According to harmonic transition-state theory on r²SCAN+rVV10//rev-vdW-DF2, the decomposition of adsorbed Si2H6 to adsorbed SiH3SiH2 and adsorbed H on silicon-terminated C54 TiSi2(111) with 15.4 preadsorbed fluorine atoms per square nanometer (periodic surface cell of 1.36 square nanometres) (remark: the same calculation in rev-vdW-DF2 missed its lab check on clean surfaces' barriers; the surface itself rearranges; the layer rearranges into a lower form than its reference; it may split as it lands; the layer has a lower arrangement that the search missed; counts from the reactant's rearranged layer; the top may be too high, as its layer is in a higher form than the reactant's; may include a further rebuilding of the surface) has a log10 of the forward rate constant in s⁻¹ at 200 °C of -4.3, a log10 of the forward rate constant in s⁻¹ at 300 °C of -1.6 and a log10 of the forward rate constant in s⁻¹ at 400 °C of 0.3.